compound & case & method & calculated electronic band gap [eV] \\
\hline
alpha-MgH$_2$ & at a pressure of 1.5 GPa & HSEsol & 4.68 \\